First-principles data

1. CrRhPt in I4mm: DFT-r2SCAN lightness in the CIE L*a*b* color space 85, CIE a* 0.00, color parameter b* 1, CIELAB chroma 1
2. rhombohedral Bi6AuPt in R-3, no. 148: r2SCAN+rVV10 lightness in the CIE L*a*b* color space 87, CIE a* 2, color parameter b* 1, CIELAB chroma 2
3. orthorhombic MgSrGe2 in Pnma, no. 62: DFT-r2SCAN lightness in the CIE L*a*b* color space 71, CIE a* 1, color parameter b* -8, CIELAB chroma 8
4. orthorhombic PdMg2Sc3 in Cmmm, no. 65: DFT-r2SCAN lightness in the CIE L*a*b* color space 79, CIE a* -2, color parameter b* 7, CIELAB chroma 7
5. tetragonal In3YLa2 in P4/mmm, no. 123: DFT-r2SCAN lightness in the CIE L*a*b* color space 82, CIE a* -2, color parameter b* 0.00, CIELAB chroma 2
6. monoclinic ZnAgPtLa2 in P21/m, no. 11: DFT-r2SCAN lightness in the CIE L*a*b* color space 78, CIE a* 0.00, color parameter b* 12, CIELAB chroma 12
7. tetragonal CuHfGe in I4/mmm, no. 139: DFT-r2SCAN lightness in the CIE L*a*b* color space 75, CIE a* -1, color parameter b* 2, CIELAB chroma 2
8. monoclinic Au8Mg2Ca in C2/m, no. 12: DFT-r2SCAN lightness in the CIE L*a*b* color space 88, CIE a* 0.00, color parameter b* 6, CIELAB chroma 6
9. monoclinic Ag4Pd in C2/m, no. 12: DFT-r2SCAN lightness in the CIE L*a*b* color space 81, CIE a* 4, color parameter b* 1, CIELAB chroma 4
10. cubic AlRhNiSc in F-43m, no. 216: DFT-r2SCAN lightness in the CIE L*a*b* color space 68, CIE a* 0.00, color parameter b* -3, CIELAB chroma 3
11. tetragonal Ga3IrSc4 in P4/mmm, no. 123: DFT-r2SCAN lightness in the CIE L*a*b* color space 80, CIE a* 0.00, color parameter b* 1, CIELAB chroma 1
12. cubic Ni20Sc3P6 in Fm-3m, no. 225: DFT-r2SCAN lightness in the CIE L*a*b* color space 77, CIE a* 0.00, color parameter b* 0.00, CIELAB chroma 0.00